DFT results

Calculations on the reaction Ir(cod)(Cp)* → Ir(cyclo[CCH2CH2CHCHCH2CH2CH])(Cp)* + H* on Ir(211) precovered with 7.7 O per nm² (1.82 nm² cell, cod: 1,5-cyclooctadiene) with harmonic transition-state theory on r2SCAN+rVV10//rev-vdW-DF2 (remark: the same calculation in rev-vdW-DF2 missed its lab check on clean surfaces' barriers; the barrier may be too high, as the path starts above the reactants' lowest state; the barrier may be too low, as DFT didn't follow the whole path; DFT didn't follow the whole path; may be too fast, as any rise to the separated fragments isn't counted) yield a log10(k_1/s⁻¹), forward step, T = 200 °C of -0.7, a log10(k_1/s⁻¹), forward step, T = 300 °C of 1.6 and a log10(k_1/s⁻¹), forward step, T = 400 °C of 3.3. Calculations on the reaction Si-O + HCl → Si-Cl + H-O of one molecule with one Si-O bond in reduced-density amorphous SiO2 (representative scissile bond of 1.63 Å, attacked Si center 4-fold coordinated by O, departing O 2-fold by Si with a bond angle of 127°) with r2SCAN+rVV10 (remark: the glass is a bond-switching model; rough, as the saddle's unstable mode wasn't resolved) yield a ZPE(TS) − ZPE(free gas) − ZPE(empty glass) of 0.12 eV. With r²SCAN, we obtain for a substitutional W impurity (W_Au) in gold (#225) (remark: not checked against measurements) an E_sol(W) vs. bulk W of 2.28 eV. Calculations on Ti silicate Ti-O scission by OH⁻ (TiF3-OSi(OH)3 cluster, aqueous phase) (3 extra explicit H2O, [etchant] = 1 M, hydrolysis pathway) with ωB97M-V/SMD//B3LYP-D4 (remark: this method missed its lab check; the metal has fewer neighbors than in many solids, so may react far more easily than its film; the metal may hold too few waters; ωB97M-V's barriers on metals are below measured ones; forms with a further bridge, which can be much lower, were left out) yield a Gibbs free energy barrier at 25 °C (largest rise from the reactants or any preceding minimum) of 24.7 kJ/mol and a common logarithm of the transition-state theory (TST) rate per bond per second in 1 molar etchant at 25 °C of 8.5. Calculations on the complex formed by a Li atom occupying an Al lattice site and a N vacancy (Li_Al–V_N) in aluminum nitride (charge -2, spin 1/2, about Cs symmetry, nucleus: N with 4 Al at 1.88 to 1.90 Å, 1.9 Å from the atom with the most spin) with PBEsol on HSE06 geometries yield an a_iso(¹⁴N) of 16.6 MHz, a ¹⁴N dipolar HFCC A_dip (A∥ = A_iso + 2A_dip) of 1.38 MHz and a ∫(ρ↑ − ρ↓) dV over the atom's Voronoi cell of 0.033 electrons. With PBE0-D3(BJ)//ωB97X-D3(BJ), we obtain for gaseous NbCl4(NHtBu) (name: (tert-butylamido)tetrachloroniobium) (remark: not checked against measurements) an IE_v of 9.60 eV, a vertical electron affinity (VEA) of 2.24 eV, an adiabatic electron affinity of 2.75 eV and a vertical detachment energy of the anion of 3.05 eV. With PBEsol, we obtain for an isolated Re adatom on Ag(111) (unreacted with the surface) (remark: the same calculation in r2SCAN+rVV10 missed its lab check) an energy released on adsorbing a free atom from vacuum (positive if exothermic) of 2.47 eV. Calculations on the CH3CHCH2–H bond-breaking step CH3CH2CH2* → CH3CHCH2* + H* on Al-terminated D023-ZrAl3(110) with rev-vdW-DF2 (remark: this method missed its lab check) yield an energy barrier for the surface reaction from the adsorbed initial state of 1.02 eV. With HSE06 on r2SCAN geometries, we obtain for an O atom (bonded to 1 In and 2 Ga; 3.64 Å from the defect) at interstitial H (charge -1; as H on metal; nearest metals In at 1.8 Å, In at 2.0 Å, Ga at 2.4 Å, Ga at 3.3 Å and Ga at 3.6 Å) in amorphous indium gallium oxide with an atomic In:Ga ratio of 2:1 (remark: such values missed their lab check; a learned potential made the glass; usually not the lowest form at this charge) a ¹⁷O C_Q of 2.97 MHz. With r²SCAN, we obtain for O_i in a-In-Ga-O (In:Ga = 1:1) (charge 0, as a peroxide ion, with O bonded to Ga at 1.94 Å, In at 2.27 Å, and O bonded to Ga at 1.89 Å, Ga at 2.07 Å) (remark: a learned potential made the glass) a bond length d(O-O) of 1.470 angstrom, a highest harmonic vibrational frequency of the defect atoms (host fixed) of 888 cm^-1 and a ⟨q_Bader⟩ of those O atoms of -0.71 e. With PBEsol on r2SCAN geometries, we obtain for substitutional Ge on the Nb site in amorphous NbN (arithmetic mean over sites) (remark: not checked against measurements; a learned potential made the glass) a site-substitution energy against elemental bulk Ge and Nb of 2.92 eV. Calculations on extra O atom at an interstitial site near the amorphous HfO2/amorphous In2O3 interface (1.1 Å into the amorphous In2O3 from interface 2, bonded to 2 In + 1 O at charge +2, bonded to 1 Hf + 3 In at charge -2) with HSE06 (remark: one site in one model; the defect moves or rebonds away from this site; this method missed its lab check) yield an a_iso (17O, atom with the most spin, q = -1) of -78.4 MHz.